DFT results

SrPt$_3$P (space group C2/m, monoclinic), neutral Ar$_{\mathrm{i}}$ center, periodic cell with 30 atoms by r²SCAN -> N(E) within ~0.4 eV of E$_F$ 0.315 states/eV per atom
YAl2In3Te6 (space group C2/m) by r²SCAN -> N(E) within ~0.4 eV of E$_F$ 0.201 states/eV per atom
Ta$_3$B$_2$ (space group P4/mbm, tetragonal), Ir$_{\mathrm{Ta}}$ center (6-fold site), 1 in every 18 substituted by HSE06 -> N(E) within ~0.4 eV of E$_F$ 0.211 states/eV per atom
MnFe$_2$Co$_2$ (space group P3m1, trigonal), Al$_{\mathrm{Co}}$ center (site 4 of 4), dopant: Al, 25% by r²SCAN -> N(E) within ~0.4 eV of E$_F$ 0.998 states/eV per atom, spin polarization around the Fermi energy -35.27 %, M$_{tot}$ per cell 19.22 μ_B, max. atomic spin moment m$_s$ 2.822 μ_B
ScRuGa$_5$ (space group P4/mmm, tetragonal), Hf$_{\mathrm{Sc}}$ center, 1 in every 4 substituted by r²SCAN+SOC -> N(E) within ~0.4 eV of E$_F$ 0.339 states/eV per atom
RuTlOCl$_4$, neutral v$_{\mathrm{Ru}}$ center in a sheet, periodic cell with 28 atoms by r²SCAN -> N(E) within ~0.4 eV of E$_F$ 0.471 states/eV per atom
UPS (space group P4/nmm, tetragonal), neutral P$_{\mathrm{S}}$ center, periodic cell with 24 atoms by GGA-PBEsol -> N(E) within ~0.4 eV of E$_F$ 1.591 states/eV per atom, spin polarization around the Fermi energy 57.66 %, M$_{tot}$ per cell 14.57 μ_B, max. atomic spin moment m$_s$ 1.616 μ_B
ordered Hf$_{1.5}$Zr$_{0.5}$N (space group P$\bar{3}$m1, trigonal), neutral N$_{\mathrm{i}}$ center, periodic cell with 36 atoms by SG4 -> N(E) within ~0.4 eV of E$_F$ 0.570 states/eV per atom
Ti$_{12}$AgZn$_3$ (space group P4/mmm, tetragonal) by HISS -> N(E) within ~0.4 eV of E$_F$ 0.824 states/eV per atom
Ti$_3$WCo$_2$ (space group P4/mmm, tetragonal), neutral v$_{\mathrm{Co}}$ center, periodic cell with 24 atoms by GGA-PBEsol -> N(E) within ~0.4 eV of E$_F$ 0.958 states/eV per atom
WRu$_2$Zn (space group Fm$\bar{3}$m, cubic), neutral v$_{\mathrm{W}}$ center, periodic cell with 32 atoms by r²SCAN+D3(BJ) -> N(E) within ~0.4 eV of E$_F$ 0.480 states/eV per atom
MgScSe$_2$ (space group R3m, rhombohedral), S$_{\mathrm{Se}}$ center (site 1 of 2), 1 in every 14 substituted by r²SCAN -> N(E) within ~0.4 eV of E$_F$ 0.505 states/eV per atom